{"compound": "rhombohedral S", "space_group": "R-3", "system": "+2.25% biaxial strain in the (0001) plane", "method": "r2SCAN+D3(BJ)", "hole eff. mass (directional harmonic avg.) [m0]": 2.409, "strain energy [meV/atom]": 2.149, "average of the two in-plane principal stresses (tension taken as positive) [GPa]": 0.721}
{"compound": "rhombohedral CdAlPTe", "space_group": "No. 160", "method": "DFT-HSE06", "calculated band gap [eV]": 1.07}
{"compound": "Sc3As2Se", "space_group": "C2/c", "method": "MACE-MPA-0 (machine-learned potential)", "volume per atom [Å³ per atom]": 20.6}
{"compound": "hexagonal Zr6IrSb2", "space_group": "No. 189", "method": "MS-PBEl", "remark": "doubtful: it includes the strain energy of another functional's geometry", "formation energy from the elements [eV atom⁻¹]": -0.77}